First-principles data

Crystal, Space group, Case, Theory, Remark, Result
Ba1 P1 Pd1, P63/mmc, "(11-20)-oriented surface, 10.4 Å thick film", DFT (r2SCAN), -, mean distance to the nearest neighbour 2.657 Å; distance between the film's outermost nuclei 8.698 Å; shortest distance between two atoms 2.311 Å
Al1 Mg3 Y3 Zn2, P31m, "neutral Al on the Mg site (AlMg), 27-atom cell, chemical potentials of the pure elements", MS0, doubtful: it includes the strain energy of another functional's geometry, formation energy -0.48 eV
orthorhombic beryllium silicon nitride, Pna21, "Te-for-Be substitution (TeBe), 1 of 8 replaced", DFT (r2SCAN), -, substitution energy 11.08 eV
Ge1 Si5 V1 W2, I4mm, "(110)-oriented surface, 9.0 Å thick film", hybrid DFT (HSE06), doubtful: it includes the strain energy of another functional's geometry, surface energy 2.44 J/m²